DFT results

| Compound | Symmetry | Case | Method | Remark | Result |
|---|---|---|---|---|---|
| α-cristobalite SiO2(101) with 2.4 OSiMe3 and 2.4 OH per nm² | - | recoil ejection of CH3 from the surface, single trajectory, recoil energy 5.055 eV, whole CH₃ group kicked along the outward surface normal, 1 C–Si bond to the surface, group's C atom 1.00 Å below the topmost atom, 1.63 nm² cell, 0 K | r²SCAN molecular dynamics | - | outward normal displacement Δz of CH₃ at 108.26 fs 3.51 angstrom |
| cyclo[CH₂CH₂CH₂CH₂CH₂CH₂CH₂CH₂] surface species on ruthenium (0001) | - | - | RPBE//rev-vdW-DF2 | the same calculation in rev-vdW-DF2 missed its lab check | E_ads (negative if bound) 0.54 eV; ΔE_form (ref. CH₄(g) and H₂(g)) 7.34 eV |
| gallium(III) arsenide | F4̄3m, No. 216 | vacant As site at the Ga-core 30° Shockley partial dislocation, Burgers vector 1/6⟨112⟩, line along ⟨110⟩, glide plane (111), core structure: glide set, with its core atoms paired along the line, one defect per 16.0 Å of line | HSE06 on r²SCAN geometries | the same calculation in r2SCAN missed its lab check in Si; includes the potential of a charged line, which depends on the cell | binding energy to the dislocation (positive = attractive) at a Fermi level 0.42 eV above the VBM 1.16 eV; binding energy to the dislocation (positive = attractive) at a Fermi level 1.27 eV above the VBM 0.88 eV |
| unmodified HfO₂(1̄11) in the monoclinic phase | - | ordered monolayer of the amine C4H11N (R-NH2 → RNH2*, R = butyl) | BEEF-vdW on rev-vdW-DF2 geometries | this kind of calculation missed its lab check | surface coverage giving the lowest energy per molecule, out of 2.29 and 4.58 2.29 molecules/nm² |